First-principles data

Formula	Symmetry	System	Functional	CQ(⁶⁷Zn) [MHz]	Voronoi atomic spin population ρ [electrons]
wurtzite ZnO	P63mc	C on O's site, charge 0, spin 1, about C1 symmetry, nucleus: Zn with 3 O at 1.96 to 2.00 Å and 1 C at 2.01 Å, 2.01 Å from the atom with the most spin	r2SCAN on HSE06 geometries	5.92	0.084